Calculated properties

the gas-phase ligand exchange WH3(O)Cl + SiH4 → WH4(O) + SiH3Cl
functional: PBE0-D3(BJ)//ωB97X-D3(BJ)
remark: not checked against measurements
H(products) − H(reactants) at 298 K: 109.5 kJ mol⁻¹

indium gallium oxide (amorphous, 1 In per 5 Ga), Ga atom (bonded to 5 O; 3.71 Å from the defect) at interstitial H (charge -1; as H on metal; nearest metals Ga at 1.7 Å, In at 1.8 Å, Ga at 2.3 Å, In at 2.8 Å and Ga at 3.6 Å)
functional: LAK on r2SCAN geometries
remark: such values missed their lab check; a learned potential made the glass; usually not the lowest form at this charge
C_Q(⁷¹Ga): 19.7 MHz

monoclinic HfO₂ (P2₁/c), Te on the O site (TeO), charge -1, spin 1/2, on the O site with 3 Hf at a mean 2.08 Å, about C1 symmetry, nucleus: O with 3 Hf at 2.05 to 2.24 Å, 2.24 Å from the atom with the most spin
functional: r2SCAN on HSE06 geometries
remark: in a test radical the isotropic part was over 25% off the all-electron value
¹⁷O A_iso: -5.72 MHz
¹⁷O dipolar hyperfine coupling T (A∥ = a_iso + 2T): -1.93 MHz

reaction 1/2 [Cu(Me-amd)]2(g) + 3/2 N2O(g) → Cu(s) + CH3NC(CH3)NCO(g) + H2(g) + 3/2 N2(g) + 1/2 H2O(g), Me-amd: N,N'-dimethylacetamidinate
functional: ωB97M-V with measured sublimation enthalpies
remark: this method missed its lab check
ΔH_rxn(298 K): -3.86 eV

wurtzite OZn (P6₃mc), Al–Ag complex (AlZn–AgZn), charge 0, C1 symmetry, local vibrational mode: the 2nd highest of 8
functional: RPBE at r2SCAN's lattice
remark: its lab check passed, but had no case like this
harm. freq.: 695 cm^-1

Cr in hcp Ru at the symmetric tilt grain boundary with boundary plane (112̄4) and rotation axis [11̄00], Γ = 1/0.65 atoms/nm²
functional: RPBE
remark: only its sign in r2SCAN was checked against measurements
Rice-Wang change in work of separation per solute atom, solute at its most stable site on either fracture surface (negative if embrittling): 0.02 eV

InGaZnO4 (P2/m), Si on Ga's site next to Zn on Ga's site, with its cations ordered, net spin 1 μB at charge +1 and 0 μB at charge 0
functional: HISS
remark: such values missed their lab check
full width at half maximum of the emission band at 0 K for electron capture at charge +1: 0.53 eV

bare TiN(100), surface N atom (bonded to 5 Ti, and to Si of the adsorbate; 0.3 Å above the adsorbate-free surface's top heavy atom) beside intact adsorbed Si(OEt)4, coverage 0.86 per nm²
functional: r2SCAN+rVV10
shortest N-Ti bond distance: 2.21 Å
longest N–Ti bond length: 2.43 Å
N–Si bond length to the adsorbate: 1.82 Å